DFT results

TcPbF6 [C2/m] was studied in DFT (r2SCAN), where its site-averaged Tc spin moment (incl. induced contributions) equals 3 μ_B.
Within DFT (r2SCAN), Ir2CoCr [Pmm2] is found to have a CIELAB lightness L* of 85, a CIELAB red-green coordinate a* of 1, a colour coordinate b* of 1 and a CIELAB chroma C* of 2.
Within r2SCAN+U, MnBa2O4 [Pnma] is found to have an E above hull of 89 meV atom⁻¹ and a calculated density of 5.62 g/cm³.
Sr2ZnBiAs [P21/m] was studied in r2SCAN+rVV10, where its avg. Bader charge (Sr) equals 1.43 e, its avg. Bader charge (Zn) equals 0.07 e, its avg. Bader charge (Bi) equals -1.29 e and its avg. Bader charge (As) equals -1.63 e.
Ce4ON3 [Cmmm] was studied in DFT (r2SCAN), where its V/N equals 16.3 Å3/atom.
AlNi5P2 [Immm] was studied in DFT (r2SCAN), where its V_zz(Al) equals 2.32 ×10²¹ V/m², its (V_xx − V_yy)/V_zz at the Al site equals 0.02, its magnitude of e²qQ/h at the Al site equals 8.21 MHz, its highest NQR transition frequency for Al equals 2.46 MHz, its V_zz(P) equals -4.72 ×10²¹ V/m² and its (V_xx − V_yy)/V_zz at the P site equals 0.13.
Al5P3S3 [Pmm2] was studied in DFT (r2SCAN), where its average electron effective mass equals 0.42 m0.
GaZr5Sb3 [P63/mcm] was studied in DFT (r2SCAN), where its V/N equals 21.1 Å3/atom.
Within DFT (r2SCAN), Ir2YbBaN2 [P-4m2] is found to have an Ir–N nearest-neighbor distance of 1.88 angstrom, an Yb–N nearest-neighbor distance of 2.48 angstrom and a Ba–N nearest-neighbor distance of 2.94 angstrom.
Within DFT (r2SCAN), SnO4Se [Ima2] is found to have a Se–O nearest-neighbor distance of 1.69 angstrom and a Sn–O nearest-neighbor distance of 2.04 angstrom.
orthorhombic GaNdO3 was studied in r2SCAN shifted to the HSE06 gap (remark: 4f levels left out), where its absorption threshold for vertical transitions at α = 1 μm⁻¹ equals 5.71 eV, its theoretical absorption onset energy minus bandgap equals 0.11 eV, its absorption threshold for vertical transitions at α = 10 μm⁻¹ equals 6.25 eV, its absorption coefficient at 589 nm from direct transitions equals 0.00 per μm and its limiting efficiency of a 0.5-micrometre-thick solar cell based on the direct absorption spectrum equals 0.0 %.
BeNiLa2I [P-6m2] was studied in r2SCAN+rVV10, where its ⟨ε_2^inter⟩ (800–2500 nm) equals 30.
Sn8CuLa4 [Pmm2] was studied in DFT (r2SCAN), where its N(E_F) including spin-orbit coupling equals 0.44 per eV per atom.
MgSe [Pm-3n] was studied in r2SCAN+rVV10, where its V_zz(Mg) equals -1.24 ×10²¹ V/m², its (V_xx − V_yy)/V_zz at the Mg site equals 0.00, its magnitude of e²qQ/h at the Mg site equals 5.95 MHz, its highest NQR transition frequency for Mg equals 1.79 MHz, its V_zz(Se) equals -3.02 ×10²¹ V/m² and its (V_xx − V_yy)/V_zz at the Se site equals 0.00.
Zn3AuPtRhZr3 [P-6] was studied in DFT (r2SCAN), where its elastic shear modulus equals 55.3 GPa, its Young's modulus equals 148 GPa, its Poisson ratio (ν) equals 0.34, its calculated density equals 10.2 g/cm³, its bulk modulus equals 148 GPa and its universal anisotropy factor A_U equals 0.44.
Within DFT (r2SCAN), GaCoY [Pnma] is found to have a plasma energy ħω_p of 2.44 eV, a v_F,rms of 2.64 ×10⁵ m/s, a ρ·λ of 23.5 ×10⁻¹⁶ Ω m², a ħω_p,min of 1.86 eV, a largest principal value of ω_p of 2.98 eV and a resistivity–mean free path product along the best axis of 16.7 ×10⁻¹⁶ Ω m².
Within DFT (r2SCAN), Ir8Fe [I4/mmm] is found to have a CIELAB lightness L* of 89, a CIELAB red-green coordinate a* of 0.00, a colour coordinate b* of 1 and a CIELAB chroma C* of 1.
C7H4Ag2O6S [P-1] was studied in r2SCAN+rVV10, where its C24 equals 0.1 GPa, its C25 equals -2.2 GPa, its C26 equals 3.2 GPa, its C34 equals -6.3 GPa, its C35 equals -16.6 GPa and its C36 equals 5.1 GPa.
Within r2SCAN+rVV10, C12H14Cl2N2OS [P-1] is found to have a magnitude of e²qQ/h at the S site of 34.3 MHz and a highest NQR transition frequency for S of 18.6 MHz.
Within r2SCAN+rVV10 shifted to the HSE06 gap, YSrLiSe3 [C2/m] is found to have a theoretical absorption onset energy minus bandgap of 0.65 eV, an absorption threshold for vertical transitions at α = 10 μm⁻¹ of 3.42 eV, an absorption coefficient at 589 nm from direct transitions of 0.00 per μm and a limiting efficiency of a 0.5-micrometre-thick solar cell based on the direct absorption spectrum of 6.3 %.
Within DFT (r2SCAN), GaAu14Mg [P4/mmm] is found to have an avg. Bader charge (Mg) of 1.65 e, an avg. Bader charge (Au) of -0.17 e and an avg. Bader charge (Ga) of 0.76 e.
Within DFT (r2SCAN), ZnIrNi2B [P4/mmm] is found to have a ⟨ε_2^inter⟩ (800–2500 nm) of 45.
FeNi3Pt4 [I4/mmm] was studied in DFT (r2SCAN), where its calculated density equals 15.8 g/cm³.
Al3GaNiY [Cmcm] was studied in DFT (r2SCAN), where its Y 4d orbital occupancy per atom equals 2.3, its centroid of the occupied Y 4d PDOS (E_F = 0) equals -2.58 eV, its Ni 3d orbital occupancy per atom equals 8.9, its centroid of the occupied Ni 3d PDOS (E_F = 0) equals -2.69 eV, its Ga 4s orbital occupancy per atom equals 1.1 and its centroid of the occupied Ga 4s PDOS (E_F = 0) equals -6.25 eV.